We ran DFT (PBEsol) on oxygen at the Σ19 (116)[1-10] symmetric tilt boundary of body-centered cubic W (one impurity atom per 0.62 nm²) (remark: only its sign in r2SCAN was checked against measurements) and found that its Rice-Wang change in work of separation per solute atom, solute left in its as-cleaved position (negative if embrittling) is -1.46 eV. We ran optB86b-vdW on r²SCAN geometries on vacancy-assisted Ca migration in iridium (Ir) [No. 225] (substitutional on the Ir site, paired with V_Ir) (remark: the same calculation in r2SCAN missed its lab check on differences between solutes) and found that its activation energy of diffusion with equilibrium vacancies is 3.87 eV and its activation energy of diffusion at a fixed vacancy concentration is 2.12 eV. We ran r²SCAN+rVV10 on zb-GaN:Zn,Ge with Zn on 16.7% and Ge on 16.7% of cation sites (zero external stress, random alloy modelled by one Ga32Zn8Ge8N48 SQS) and found that its mean Bader charge on Ga atoms is 1.66 e, its mean Bader charge on Ge atoms is 2.06 e, its mean Bader charge on Zn atoms is 1.11 e and its mean Bader charge on N atoms is -1.63 e. When the reaction In(CH3)2* → InCH3* + CH3* (decomposition of an adsorbed fragment; the group's CH3 moves to a surface In atom that is bonded to its site, and its In atom bonds to a surface In atom that is bonded to its site) at two bonded surface atoms (In-CH3 and P-In(CH3)2) on otherwise clean InP(110) surface (1.47 nm² surface cell) is calculated with r²SCAN+rVV10 (remark: this method missed its lab check on barriers; the surface rearranged as it relaxed), the activation barrier from the start of the path is 0.60 eV and the activation energy of the reverse reaction is 0.52 eV. We ran DFT (PBEsol) on the band of the Si-N stretch of NH2 bonded to Si (2 modes per cell) at the reacting site after the step N-H* + HfCl4 → N-HfCl3* + HCl on β-phase Si3N4 (10-10) surface with areal densities of 4.5 NH2/nm² and 4.5 NH/nm² (cell area 1.3 nm²) (remark: not checked against measurements; the product may have lower forms) and found that its integrated IR absorption intensity per cell, polarised along the surface normal is 8.8 km/mol. When the aqueous Si-N bond-breaking etch reaction between two HF molecules and the Si(NH2)(OH)2-NH2 cluster model of SiN_x (3 extra explicit H2O, [preassociated etchant] = 1 M, associative alternative to the lowest-energy path found) is calculated with LC-ωPBE-D3(BJ)/SMD//B3LYP-D4 (remark: this method missed its lab check; ωB97M-V's Si-N barriers are far below those from measured etch rates), the Gibbs free energy barrier at 25 °C (largest rise from the reactants or any preceding minimum) is 52.2 kJ/mol. We ran DFT (PBEsol) on the band of the antisymmetric C-H stretch of CH3 bonded to C (4 modes per cell) at the reacting site after the step O-H* + SiMe3(NEt2) → O-SiMe2(NEt2)* + CH4 on amorphous SiO2 surface model (OH coverage = 4.1 nm⁻²) (cell area 1.5 nm²) (remark: such values missed their lab check in r2SCAN+rVV10; one small patch, and a learned potential made the glass; the product may have lower forms) and found that its harmonic band position averaged over modes with intensities as weights is 3037 cm⁻¹. When the saddle point for cleavage of the Ti-O bond of the Ti(OH)3-OTi(OH)3 model cluster of TiO2 by H2O, in aqueous solution (4 further explicit waters, in pure water, hydrolysis; at this point: Ti-O breaks) is calculated with ωB97M-V/SMD//B3LYP-D4, the bond order (Wiberg) of the Ti–O linkage to the departing fragment is 0.06, the central Ti atomic charge (IAO) is 1.39 e and the net atomic charge of the leaving O from IAO population analysis is -0.70 e.